We ran MACE-MPA-0 (machine-learned potential) on ordered Hf0.5Ti0.5N in Pmmn and found that its shear modulus (Hill average) is 163.5 GPa, its Young's modulus (Hill average) is 409.1 GPa, its Poisson's ratio (Hill average) is 0.251, its longitudinal speed of sound in a polycrystal is 7.027 km/s, its transverse speed of sound in a polycrystal is 4.051 km/s and its elastic Debye temperature is 609.6 K.

We ran AM05 on a sheet of Ge2Sc2S5 in P-3m1 (1 layer) and found that its ionization energy is 5.95 eV.

We ran SevenNet-0 (machine-learned potential) on AgCu4Al5 in Cm and found that its shear modulus (Hill average) is 22.20 GPa and its Young's modulus (Hill average) is 62.16 GPa.

We ran PET-OMat-S (machine-learned potential) on a (110) slab of MoSi2-type Al2Fe (6.3 Å slab) and found that its surface energy is 1.72 J/m².

When BiSSbTe2 in Cm is calculated with optB88-vdW, the computed band gap is 0.17 eV.

We ran PBE+D3(BJ) on a (11-20) slab of BeCdSSe in R3m (5.8 Å slab) and found that its electron affinity is 3.64 eV.

We ran PBE+D3 on 1T-SSeSn (remark: doubtful: it includes the strain energy of another functional's geometry) and found that its formation energy is -0.44 eV per atom.

We ran rigid-ion Morse (force field) on a (010) slab of ordered Mg0.75Zn0.25O in C2/m (7.6 Å slab) and found that its surface energy is 2.00 J/m².